Computed values

compound  symmetry  system  method  result
CaCdF4  R-3m  -  PBE  static ε_r 8.7
monoclinic CoPdNi2Ge4  Pm  -  PBEsol  formation energy -0.38 eV per atom
WS2  -  two-dimensional (2D) nanosheet, +1% in-plane biaxial strain  PBEsol  average nearest-neighbor distance ⟨d_NN⟩ 2.406 Å; geometric thickness (center to center of the outermost atoms) 3.114 Å; min. S–1NN distance 2.406 Å; longest S bond length in the first coordination shell 2.406 Å
monoclinic Sn2STe  Cm  -1% [100] uniaxial strain  PET-MAD-S 1.6 (machine-learned potential)  total energy per atom referenced to zero strain 0.211 meV atom⁻¹; uniaxial stress (+ tensile, − compressive) -0.223 GPa